Calculated properties

Task: estimate the r²SCAN+SOC result for NbSi2C3 (Imm2).
Answer: cell volume per atom 11.6 Å³/atom

Task: estimate the DFT-r2SCAN result for Ag2Ca3N2Rh2Sr (Fmmm).
Answer: cell volume per atom 19.9 Å³/atom

Q: What does DFT-r2SCAN give for NaSSeY (R3m)?
A: The cell volume per atom is 24.1 Å³/atom.

Q: What does DFT-PBEsol give for AlCoCuMn (F-43m)?
A: The cell volume per atom is 11.8 Å³/atom.

Task: estimate the DFT-HSE06 result for InMgN3Si (Cc).
Answer: cell volume per atom 12.0 Å³/atom

Task: estimate the PET-OMat-S (machine-learned potential) result for B8NbSr2Ti (Immm).
Answer: cell volume per atom 11.1 Å³/atom

Q: What does r²SCAN+SOC give for HfSn3Ti3Zr2 (Amm2)?
A: The cell volume per atom is 20.7 Å³/atom.

Task: estimate the DFT-r2SCAN result for AsCuZn (P-3m1).
Answer: cell volume per atom 16.9 Å³/atom